With HSE06-D3(BJ)//r2SCAN+rVV10 with a ωB97M-V cluster correction, we obtain for the reaction O-MoCl4* + N2H4 → O-MoCl3(NHNH2)* + HCl (co-reactant's ligand exchange; following O-H* + MoCl5 → O-MoCl4* + HCl; the grafted Mo is bonded to one O of the surface) on hydroxylated (101) surface of α-cristobalite SiO<sub>2</sub>, 4.9 OH nm⁻², all single silanols (1.63 nm² surface cell) (remark: r2SCAN+rVV10 missed its lab check on barriers; a lower path may exist) an activation barrier relative to the adsorbed state of 1.57 eV and a ΔE<sub>TS</sub> with reactants at infinite separation as reference of -0.09 eV.
With RPBE//r2SCAN+rVV10, we obtain for the reaction Si2H5* → SiH(SiH3)* + H* (decomposition of an adsorbed fragment; the group's H moves to a surface Si atom that is two bonds from its site, and its Si atom bonds to a surface Si atom that is two bonds from its site) at the two atoms of one dimer (Si-Si2H5 and Si-H) on (001)-(2×1) surface of Si, clean away from the reaction site (2.36 nm² surface cell) (remark: r2SCAN+rVV10 missed its lab check on barriers; a bare dimer is flat rather than buckled in some state; a lower path may exist; other bonds change too) an E<sub>act</sub> of 1.14 eV and a ΔE‡_rev of 1.62 eV.